First-principles data

Within r2SCAN+U, SrMnO3 (space group P63/mmc) is found to have a ΔE_f of -2.53 eV per atom.
La₃Ru (space group Pnma) was studied in r²SCAN, where its magnetization M equals 0.00 Bohr magnetons per atom.
Within r²SCAN, Bi2Zr2O7 (space group Fd-3m) is found to have a cell volume per atom of 14.0 A^3/atom.
NiCoSnO₅ (space group P1̄) was studied in r2SCAN+U+rVV10 (remark: the magnetic order is undecided), where its largest site-resolved magnetic moment equals 2.89 μB and its volume magnetization μ_0M equals 0.38 T.
Within r²SCAN, AcIrP (space group P2₁3) is found to have a cell volume per atom of 22.1 A^3/atom.
SrCa2BiN3 (space group C2/m) was studied in r²SCAN, where its magnetization M equals 0.01 Bohr magnetons per atom.
Within HSE06, cubic germanium monotelluride is found to have a computed lowest direct bandgap of 0.42 eV.
CuMg3SbF5 (space group Pmn21) was studied in r2SCAN+rVV10, where its cell volume per atom equals 12.9 A^3/atom.